Within HSE06, F at an interstitial site in ferroelectric lithium tantalate (R3c, rhombohedral) (remark: the guest may have taken a host atom's site; this charge state isn't settled) is found to have a shortest F–Li bond length, q = +4 of 2.01 Å.
Within r2SCAN+rVV10 with PBEsol's Born charges and ε∞, rutile TiO2 with 2 Al for Ti and 1 O vacancy in 8 formula units (lowest arrangement found, (001) film at -2% biaxial strain, space group Cm, the ideal rutile cell's axes a ≤ b, single domain at 0 K and fixed strain) (remark: this method missed its lab check; undoped rutile TiO2 comes out much too soft) is found to have a min. principal dielectric constant (static) of 27.3, an intermediate principal value of the static permittivity tensor of 36.9 and a maximum static dielectric eigenvalue ε_max of 63.3.
the F dopant at the O site of amorphous Ga-Zn-O with cation ratio Ga:Zn = 5:1 (O site, d(Ga–O) = 1.80, 1.83 Å and d(Zn–O) = 2.03 Å in the defect-free cell) was studied in HSE06 (relaxed in HSE06) (remark: a learned potential made the glass; not checked against measurements; one site in one model), where its reaction energy for filling the oxygen vacancy with ½F₂ (charge state 0 → +1, Fermi level at the CBM, negative if favorable) equals -3.17 eV and its reaction energy for filling the oxygen vacancy with ½F₂ (charge state +2 → +1, Fermi level at the CBM, negative if favorable) equals -5.12 eV.
The reaction O-H* + GeMe4 → O-GeMe3* + CH4 (first ligand exchange) on α-cristobalite SiO2(101) with 4.9 single silanols per nm² (1.63 nm² cell) was studied in transition-state theory on r2SCAN+rVV10 (remark: this method missed its lab check on barriers), where its log10 of the gas-surface reaction rate per available site (s⁻¹) at a reactant partial pressure of 1 Torr and 100 °C equals -14.7, its log10 of the gas-surface reaction rate per available site (s⁻¹) at a reactant partial pressure of 1 Torr and 200 °C equals -11.3, its log10 of the gas-surface reaction rate per available site (s⁻¹) at a reactant partial pressure of 1 Torr and 300 °C equals -9.1, its log10 of the gas-surface reaction rate per available site (s⁻¹) at a reactant partial pressure of 1 Torr and 400 °C equals -7.6, its base-10 log of the elementary-step rate constant, in s⁻¹, from the adsorbed initial state at 100 °C equals -9.3 and its base-10 log of the elementary-step rate constant, in s⁻¹, from the adsorbed initial state at 200 °C equals -4.9.
The γ-line for a rigid shift of 1/2[11̄1] on the (110) plane of IrAl (Pm3̄m, cubic) (ε_xx = ε_yy = +2%, with x and y in the plane) was studied in LDA on r2SCAN geometries (remark: not checked against measurements; the energy rises all the way to the end), where its unstable stacking fault energy γ_usf with relaxation only normal to the slip plane equals 1588 mJ/m².
A substitutional B impurity at the Ge site in zinc blende Ge₀.₅Si₀.₅ (ordered approximant, net defect charge -1 e, 1×10²⁶ defects/m³, e-ph scattering omitted) was studied in r2SCAN + T-matrix and Boltzmann transport (remark: this method missed its lab check on dopants that give free carriers; the real, disordered material conducts heat much less well), where its lattice thermal conductivity (T = 300 K, boundary mean free path Λ_b = 20 nm) equals 8.07 W/m·K, its lattice thermal conductivity (T = 300 K, boundary mean free path Λ_b = 100 nm) equals 18.3 W/m·K and its lattice thermal conductivity (T = 300 K, boundary mean free path Λ_b = 1000 nm) equals 41.1 W/m·K.
Within ωB97M-V//ωB97X-D3(BJ), the gas-phase dissociation SiMe2(iBu)⁺ → SiMe(iBu)⁺ + CH3 (remark: not checked against measurements) is found to have an energy change on dissociation at 0 K of 4.21 eV.
Mn on Si's site in beta-Si3N4 (P63/m) (net spin 4 μB at charge -1 and 5 μB at charge -2) was studied in HSE06 (remark: such values missed their lab check), where its ΔE_rel at q = -1, initial geometry q = -2 equals 0.81 eV, its S_HR in charge state -1, from the geometry of charge state -2 equals 10, its accepting-mode phonon energy ħΩ for charge state -1, along the -1/-2 configuration coordinate equals 72 meV, its ΔE_rel at q = -2, initial geometry q = -1 equals 0.82 eV, its S_HR in charge state -2, from the geometry of charge state -1 equals 11 and its accepting-mode phonon energy ħΩ for charge state -2, along the -1/-2 configuration coordinate equals 67 meV.